Calculated properties

## CoNi3Cu2Al6 in P4mm, Hg substituting for Al (site 2 of 6), 16.7% Hg
PBEsol+DMFT results
largest lasting moment of a d shell in the paramagnet: 0.265 μB
largest instantaneous moment of a d shell: 1.347 μB

## wurtz-stannite HgCu<sub>2</sub>SiS<sub>4</sub>, Co at the Hg position, substituted fraction x = 1/4
PBEsol+DMFT results
largest lasting moment of a d shell in the paramagnet: 2.855 μB
largest instantaneous moment of a d shell: 2.892 μB

## Ir2CoZn in R3m, (11-20) surface, 6.7 Å film
PBEsol+DMFT results
largest lasting moment of a d shell in the paramagnet: 1.274 μB
largest instantaneous moment of a d shell: 1.775 μB
mass enhancement of the quasiparticles: 2.224

## BiMgPd<sub>4</sub>Mn<sub>2</sub> in C2/m, No. 12
PBEsol+DMFT results
largest lasting moment of a d shell in the paramagnet: 3.921 μB
largest instantaneous moment of a d shell: 3.997 μB

## TiAlCuS<sub>4</sub> in Imma, No. 74
PBEsol+DMFT results
largest lasting moment of a d shell in the paramagnet: 0.028 μB
largest instantaneous moment of a d shell: 1.433 μB

## Au<sub>5</sub>Cr<sub>3</sub> in Cmmm, No. 65, Cu at the Cr position (8-fold site), x_Cu = 16.7%
PBEsol+DMFT results
remark: not the ground state
largest lasting moment of a d shell in the paramagnet: 4.483 μB
largest instantaneous moment of a d shell: 4.545 μB

## PtAg3 in Pm-3m, Ni substituting for Pt, 1 in 8
PBEsol+DMFT results
largest lasting moment of a d shell in the paramagnet: 0.819 μB
largest instantaneous moment of a d shell: 1.023 μB

## Mn3Si in Fm-3m, Fe substituting for Si, 1 in 8
PBEsol+DMFT results
largest lasting moment of a d shell in the paramagnet: 2.449 μB
largest instantaneous moment of a d shell: 2.861 μB